Calculated properties

InGaZnO4 (amorphous, low density, 4.75 g/cm³), In atom (bonded to 4 O; to 5 O without the defect; 2.37 Å from the defect) at an O vacancy holding two H (charge +2; as one H on metal and a hydroxyl; the missing O was bonded to 2 In and 1 Ga; nearest metals Ga at 1.7 Å, In at 2.0 Å, In at 2.4 Å, Ga at 3.3 Å and Zn at 3.8 Å) by HSE06 on r²SCAN geometries (remark: such values missed their lab check, which had only other elements; a learned potential made the glass) -> ¹¹⁵In quadrupolar coupling constant C_Q -441 MHz
planar-constrained hexagonal h-AlN with 25% of the cations replaced by Sc, clamped to the wurtzite phase's (0001) plane at -2% biaxial strain, one quasi-random Al36Sc12N48 cell by r²SCAN+rVV10 (remark: not checked against measurements) -> a 3.156 Å, cell length c 4.569 Å
hydroxylated α-cristobalite SiO2(101) (single silanols, 4.9 OH/nm²), band of the bend of OH bonded to Si (mixed with the Si-O stretch of OH bonded to Si; 3 modes per cell) at the reacting site after the step O-H* + HfBr4 → O-HfBr3* + HBr, 1.6 nm² cell by rev-vdW-DF2 (remark: such values missed their lab check in r2SCAN+rVV10; the product may have lower forms; less sure, as it couples to atoms that were held) -> harmonic band position averaged over modes with intensities as weights 856 cm^-1
Si–Ge oxidation reaction between HO2⁻ and the SiH2F–GeH3 molecular cluster model of SiGe in aqueous solution, 3 further explicit waters, etchant at 1 mol/L, multistep oxidation by ωB97M-V/SMD//B3LYP-D4 (remark: this method missed its lab check) -> relative electronic energy of the pre-reactive complex (separated reactants set to zero) -21.2 kJ mol⁻¹, electronic energy of the intermediate (IM, adduct) relative to the separated-reactant asymptote -95.7 kJ mol⁻¹, electronic energy of the second transition state relative to the separated reactants (Ge-O forms, Si-Ge breaks and O-O breaks) -56.5 kJ/mol, electronic energy of the post-reaction complex with respect to the separated reactants -540.6 kJ mol⁻¹
dipolar dissociation (DD) channel e⁻ + SiCl(OH) → [OH]⁻ + [SiCl]⁺ + e⁻ (gas phase) by PBE0-D3(BJ)//ωB97X-D3(BJ) (remark: not checked against measurements) -> thermochemical threshold at 0 K 10.99 eV
ZnO (P63mc), wurtzite structure, in shear on (0001) along [2-1-10], other stresses relaxed by RPBE -> τ_true at shear strain γ = 21% 6.51 GPa, τ_true at shear strain γ = 24.5% 7.04 GPa, τ_true at shear strain γ = 28% 7.25 GPa, τ_true at shear strain γ = 31.5% 7.13 GPa, τ_true at shear strain γ = 35% 6.51 GPa
splitting of adsorbed Al(CH3)2Cl into adsorbed Al(CH3)2 and one chlorine adatom on the Al-terminated (001) face of theta-phase CuAl2 precovered with copper at an areal density of 21.9 atoms/nm², 1.46 nm² cell by r²SCAN+rVV10//rev-vdW-DF2 (remark: the same calculation in rev-vdW-DF2 missed its lab check on clean surfaces' barriers; the surface itself rearranges; the layer rearranges into a lower form than its reference; an adsorbed state may be short-lived; it may split as it lands; the layer has a lower arrangement that the search missed; the barrier may be too high, as the path starts above the reactants' lowest state; counts from the reactant's rearranged layer; the top may be too high, as its layer is in a higher form than the reactant's; the layer is metastable) -> activation energy (E_a) relative to the adsorbed reactant state 0.48 eV
the gas-phase reaction Al(NEt2)3 → Al(NHEt)(NEt2)2 + C2H4 by r²SCAN-D4//PBE0-D3(BJ) (remark: not checked against measurements) -> enthalpy change of the reaction at 298 K 74.6 kJ mol⁻¹
aqueous-phase [In(C6H4O2)(OH)(H2O)3], octahedral, singlet, ligand bound by 2 phenolic O; ligand, in any protonation state: catecholate by B3LYP-D4/C-PCM with no outer waters -> O-H bond distance (most positive H) 0.972 Å, zero-point vibrational energy 447.9 kJ mol⁻¹, co-ordination number of the indium centre 6
a free-standing (100) film of 6 cation layers cut from polar orthorhombic (Pca21) HfO2, polar axis c, with 2 HCl taken up on each face per 25 Å² cell by HSE06 on r²SCAN+rVV10 geometries (remark: this method missed its lab check; sensitive to the arrangement of H; the k-mesh can miss a band edge) -> bulk-referenced ionization potential (average of the two surfaces) 9.57 eV
substrate-free (100) film of beta-Ga2O3 (C2/m) made up of 6 cationic layers, indexed on a 12.2 × 3.0 × 5.8 Å cell, 2×1 cell, with 2 HF taken up on each face per 35 Å² cell by one-shot HSE06 on r²SCAN+rVV10 orbitals and geometries (remark: not checked against measurements) -> γ_surf (mean of both faces, relative to the crystal and free HF at 0 K) -0.25 J/m², energy relative to the bulk β (C2/m) phase and free HF at 0 K -46.8 meV per cation, energy of adsorption on the initially bare film, per HF (negative when energetically favoured) -0.874 eV
H interstitial in 1:4:1 (In:Ga:Zn) amorphous In-Ga-Zn oxide, charge +1, as a hydroxyl whose O is bonded to Ga at 1.85 Å, In at 2.11 Å, with the next O 1.56 Å from H by DFT-r2SCAN (remark: a learned potential made the glass; this method's wavenumbers just missed their lab check) -> ν_O-H (harmonic) 2677 cm^-1, O–H bond distance 1.019 Å, Bader charge on H 0.63 e